Computed values

compound & space group & system & theory & remark & result \\
\hline
pristine Cu(111) & - & reaction Si(nBu)(OH)3 → C4H11O3Si* + H* (by C-H scission; Si(nBu)(OH)3 = butyltrihydroxysilane), 0.88 nm² cell & RPBE//r2SCAN+rVV10 & not checked against measurements & reaction energy from the separated reactants to the adsorbed products, with the surface annealed 1.83 eV \\
HF-modified Si(100) (0.8 HF nm⁻² added to the bare p(2×2) buckled-dimer surface) & - & recoil ejection of SiF from the surface, kick along the outward normal to the group SiF as a whole, which has 3 Si-Si bonds to the surface and whose Si lies 1.49 Å below the highest atom, 1.18 nm² cell at 0 K, one trajectory after a recoil of 8.317 eV & r2SCAN molecular dynamics & - & normal component of the SiF kinetic energy after 8.8 fs 7.40 eV; normal component of the SiF kinetic energy after 19.3 fs 5.26 eV; normal component of the SiF kinetic energy after 31.3 fs 3.43 eV; normal component of the SiF kinetic energy after 44.8 fs 2.66 eV; normal component of the SiF kinetic energy after 61.3 fs 2.02 eV; normal component of the SiF kinetic energy after 80.8 fs 1.41 eV \\
wet-chemical oxidation of silicon by an aqueous HF/H$_2$O$_2$ mixture as modeled at the Si-Si bond of the SiH$_2$(SiH$_3$)-SiH$_3$ cluster & - & 3 further explicit waters, etchant at 1 mol/L, its parts already together, one-step oxidation & LC-ωPBE-D3(BJ)/SMD//B3LYP-D4 & this method missed its lab check; the change with temperature is unreliable & per-bond log10 TST rate (rate in s⁻¹) for 1 M preassociated etchant at T = 80 °C -10.9 \\
AlF$_3$ in amorphous form & - & reaction Al* + 3 F* + 2 Ga(NMe2)3(g) → Al vacancy + AlF(NMe2)2(g) + 2 GaF(NMe2)2(g) at a top Al atom (originally bonded to 5 F), 1.39 nm² cell & HSE06-D3(BJ)//r2SCAN+rVV10 & r2SCAN+rVV10 missed its lab check on which materials etch; one site of one small amorphous model & overall reaction energy per atom removed 4.45 eV \\
gas-phase dissociative ionization e⁻ + Ru(allyl)Cl(CO) → RuCl(CO) + allyl⁺ + 2 e⁻ & - & - & ωB97M-V//ωB97X-D3(BJ) & not checked against measurements; a ground state's spin is unsure & thermodynamic threshold (T = 0 K) 11.17 eV \\
gallium nitride (GaN) & P6$_3$mc, #186 & wurtzite structure, in compression along [2-1-10], other stresses relaxed & DFT-r2SCAN & past the first instability in r2SCAN & transverse strain along [0001] at 16% compressive strain 2.2 %; transverse strain along [0001] at 18% compressive strain 2.5 %; transverse strain along [0001] at 20% compressive strain 2.7 %; transverse strain along [0001] at 22% compressive strain 3.0 %; transverse strain along [0001] at 24% compressive strain 3.2 %; transverse strain along [0001] at 26% compressive strain 3.9 % \\
free-standing (111) slab of polar orthorhombic (Pca21) Hf$_{0.5}$Zr$_{0.5}$O$_2$ with 2 cation layers & - & polar axis c, Hf and Zr in alternate planes, with 1 × (OH⁻ added on the positive face and H⁺ added on the negative face) per 45 Å² cell & r2SCAN+rVV10 & not checked against measurements & fraction of the bulk polar displacement present at the slab centre, along the bulk polar direction 104 %; modulus of the in-plane polar displacement u$_{IP}$ (cations relative to anions, slab centre) 0.239 Å; out-of-plane cation displacement relative to the anions at the slab centre (towards the positive face) 0.186 Å \\
an isolated pair of neutral Se and Rb atoms & - & lowest electronic state found, head-on collision, by centre-of-mass energy & scalar-relativistic MP2 & not checked against measurements & r$_{min}$(E = 1000 eV) 0.619 Å; r$_{min}$(E = 3000 eV) 0.4347 Å \\
gaseous SiH3OO & - & name: silylperoxyl radical & ωB97M-V//ωB97X-D3(BJ) & the ion is at best metastable & cation energy change on optimisation from the neutral molecule's geometry -1.13 eV \\
pristine W(110) & - & reaction CoCp(CO)2 → C7H4CoO2* + H* (by C-H scission; CoCp(CO)2 = dicarbonyl(cyclopentadienyl)cobalt), 1.13 nm² cell & RPBE//r2SCAN+rVV10 & r2SCAN+rVV10 missed its lab check on barriers & ΔE$_{TS}$ (vs. separated reactants) -1.32 eV \\
non-crystalline SiO$_2$ with 4.1 surface OH groups per square nanometer & - & reaction O-H* + Hf(NMe2)4 → O-Hf(NMe2)3* + HNMe2 (Hf(NMe2)4 = tetrakis(dimethylamido)hafnium) at a full inhibitor layer of bis(dimethylamino)dimethylsilane (bound by SiMe2(NMe2)2 + H* → SiC4H12N* + C2H7N; 2.1 per nm²), 1.45 nm² cell, gas at 10 Pa & transition-state theory on HSE06-D3(BJ)//r2SCAN+rVV10 & not checked against measurements; one patch of a glass that a learned potential made; the slab has a lower form; with estimated vibrations & log10 of the site-normalised net rate (s⁻¹) at 150 °C, parallel reactions not considered -3.4; log10 of the site-normalised net rate (s⁻¹) at 250 °C, parallel reactions not considered -3.5; log10 of the site-normalised net rate (s⁻¹) at 350 °C, parallel reactions not considered -3.6 \\
gas-phase reaction ZrCpI3 → ZrCpI2 + I & - & - & CCSD(T)//PBE0-D3(BJ) & not checked against measurements & bond dissociation energy at 298 K (as an enthalpy) 315.8 kJ mol⁻¹ \\